Computed values

| crystal | system | method | remark | ns(defect) − ns(no defect) within the same atom's sphere |
|---|---|---|---|---|
| amorphous InGaZnO4 | Ga atom (with a share of the trapped electrons; neighbours O at 1.89, 1.90 and 1.99 Å; nearest metal Zn at 2.58 Å; 1.32 Å from the defect) at an O vacancy (charge 0; the missing O was bonded to 2 Ga and 1 Zn; nearest metals Ga at 1.3 Å, Zn at 1.9 Å, Ga at 2.5 Å, Ga at 3.1 Å and Zn at 3.4 Å) | r2SCAN | a learned potential made the glass | 0.13 |